GeSb2Te4 (I-4m2, tetragonal); PBEsol; volume: 30.5 Å³ per atom
Zr4NiGa (P4/mcc), at 9 GPa; PBEsol; volume: 17.6 Å³ per atom